Computed values

We ran CHGNet 0.3.0+D3(BJ) (machine-learned potential) on HfS₃Se₇Zr₄ (P3m1, No. 156) (uniaxial strain ε = +1% along [11-20]) and found that its elastic strain energy is 0.276 meV/atom and its uniaxial stress σ (positive in tension) is 0.418 GPa.
We ran DFT (r2SCAN) on copper niobium oxide (CuNbO₃) (C2/m, No. 12) (biaxially strained by +2.4% in the (001) plane, cell otherwise fixed) and found that its elastic strain energy is 6.477 meV/atom and its avg. in-plane stress (+ = tension) is 3.179 GPa.
When ZrNi5 (Cmmm) (+0.8% uniaxial strain along [010]) is calculated with EAM (force field), the elastic strain energy is 0.214 meV/atom and the uniaxial stress σ (positive in tension) is 0.711 GPa.
We ran PET-OMat-S (machine-learned potential) on AlAsBSb (Pmm2, No. 25) (uniaxial strain ε = +1.5% along [001]) and found that its elastic strain energy is 1.390 meV/atom and its uniaxial stress σ (positive in tension) is 1.420 GPa.
When Be (P6₃/mmc, No. 194) ([0001], [11-20] shear strain component = +5.4%) is calculated with CHGNet 0.3.0 (machine-learned potential), the elastic strain energy is 1.800 meV/atom and the shear stress is 1.393 GPa.
We ran DFT (LDA) on 2H-AsIn (-3% (0001) biaxial strain) and found that its elastic strain energy is 20.70 meV/atom and its avg. in-plane stress (+ = tension) is -4.168 GPa.
When GeSi (P-6m2, No. 187) (-0.5% (0001) biaxial strain) is calculated with DFT (r2SCAN), the elastic strain energy is 0.801 meV/atom and the avg. in-plane stress (+ = tension) is -1.124 GPa.
We ran DFT (PBEsol) on GeMgO₆Sc₂ (P-3m1, No. 164) (biaxially strained by +1.6% in the (0001) plane, cell otherwise fixed) and found that its elastic strain energy is 5.107 meV/atom and its avg. in-plane stress (+ = tension) is 4.683 GPa.
We ran r2SCAN+rVV10+SOC on sodium indium gallium oxide (Na₃In₂GaO₆) (P-31m, No. 162) (uniaxial strain ε = -2% along [0001]) and found that its elastic strain energy is 3.487 meV/atom and its uniaxial stress σ (positive in tension) is -4.803 GPa.
We ran PET-MAD-S 1.6+D3(BJ) (machine-learned potential) on As₄BeGe₂Zn (I-4, No. 82) ([100], [001] shear strain component = +4.5%) and found that its elastic strain energy is 7.796 meV/atom and its shear stress is 2.648 GPa.
We ran PBEsol+D3 on B2PAs (I-42d) (-3% uniaxial strain along [110]) and found that its elastic strain energy is 13.37 meV/atom and its uniaxial stress σ (positive in tension) is -11.43 GPa.
We ran SevenNet-l3i5 (machine-learned potential) on intermetallic Hf₅Cd (P4/mmm, No. 123) (uniaxial strain ε = -1% along [100]) and found that its elastic strain energy is 0.432 meV/atom and its uniaxial stress σ (positive in tension) is -0.627 GPa.